DFT results

## ordered Mg0.5Zn0.5O (P4/mmm, no. 123), neutral missing O atom (next to 4 Mg and 2 Zn), 32-atom supercell, referenced to the pure elements
DFT (PBEsol) results
E_form: 5.59 eV

## Hf2TiS6 (P-1, no. 2)
r2SCAN+D3(BJ) results
atomic volume: 21.2 A^3/atom

## Ga3AlIn2N6 (P31m), (10-10) surface, 4.9 Å film
DFT (r2SCAN) results
ionisation energy: 5.30 eV

## LiCa2Ag3 (P-3m1)
PET-OMat-S (machine-learned potential) results
atomic volume: 23.6 A^3/atom

## Na3SbO3 (I-43m), neutral Sb vacancy, 28-atom cell, from the pure elements
RPBE results
remark: doubtful: it includes the strain energy of another functional's geometry
E_form: 7.17 eV

## Li3Al2 (R-3m), (10-11) surface, 11.1 Å film
DFT (PBEsol) results
E_vac − EF: 3.28 eV

## Ti2CN(110) (P4/mmm, no. 123), thickness t = 4.2 Å
DFT-LDA results
E_vac − EF: 3.53 eV

## CSi7 (Amm2, no. 38), neutral missing Si atom (site 2 of 5), calculated in a cell of 32 atoms
DFT (r2SCAN) results
mean radial displacement of the defect's first coordination shell (positive outward): -0.500 Å
greatest distance moved by any host atom: 1.721 Å

## BiIn2SbTe6 (Cm, no. 8), free-standing 2D crystal, 2-layer
DFT-LDA results
remark: doubtful
E_vac − EF: 5.19 eV

## alpha-LiGaO2
MACE-MPA-0 (machine-learned potential) results
Hill shear modulus: 79.72 GPa
Young's modulus (Voigt–Reuss–Hill average): 197.3 GPa
C11: 306.9 GPa
C12: 97.50 GPa
C13: 36.24 GPa
C33: 209.6 GPa

## FePt2Ni (C2/m)
DFT (r2SCAN) results
atomic volume: 13.5 A^3/atom

## ordered MgS0.25Se0.75 (P-6m2, no. 187)
DFT (PBEsol) results
atomic volume: 23.6 A^3/atom

## HfTi2N3 (P-3m1), neutral N vacancy (next to 6 Ti), 24-atom cell, from the pure elements
DFT (PBEsol) results
E_form: 3.06 eV

## SrZn2As2 (P-3m1), (11-20) surface, 8.5 Å film
optB88-vdW results
remark: doubtful: it includes the strain energy of another functional's geometry
specific surface energy: 0.76 J/m^2

## RuCoNi2Ge4 (Pm, no. 6), neutral missing Co atom (site 1 of 2), 32-atom supercell, referenced to the pure elements
DFT (r2SCAN) results
remark: doubtful: it includes the strain energy of another functional's geometry
E_form: 0.56 eV

## ordered Hf0.5Zr0.25Ti0.25O2 (Pmmm, no. 47)
DFT (r2SCAN) results
E_f: -3.69 eV atom⁻¹

## ordered GaP0.5Sb0.5 (P3m1, no. 156), Ga-site Mg (next to 3 P and 1 Sb), 1/18 substitution
PET-OMat-S (machine-learned potential) results
substitution energy: -0.60 eV

## ordered Hf0.25Zr0.75O2 (I-42m, no. 121)
PBE0 results
computed band gap Eg: 6.57 eV

## Ni3Cu(100) (I4/mmm, no. 139), thickness t = 3.5 Å
DFT (PBE) results
DOS near EF (about ±0.2 eV): 1.567 states/eV per atom
spin polarisation in the vicinity of the Fermi level: -75.06 %
largest atomic spin magnetic moment: 0.665 μ_B

## wurtzite GaAs(10-10), thickness t = 3.5 Å
HSE06@PBE results
computed band gap Eg: 2.47 eV
measured: bulk GaAs (cubic, F-43m): band gap 1.42 eV (direct)

## NiAs2, (111) thin film, approx. thickness 10 Å, Bi instead of the outermost As
DFT (r2SCAN) results
E_vac − EF: 3.97 eV

## BiSbTe3, Te-site Se (next to 2 Bi and 1 Sb) in a sheet, 1/12 substitution
HSE06@PBE results
remark: doubtful
ionisation energy: 5.28 eV

## BaAu2PbO4(010) (C2/m, no. 12), thickness t = 9.5 Å
DFT (r2SCAN) results
remark: doubtful: the gap is so narrow that the bands may be crossed or inverted
computed smallest direct gap: 0.153 eV

## Pt4NiSi5 (P3m1)
DFT-LDA results
DOS near EF (about ±0.4 eV): 0.384 states/eV per atom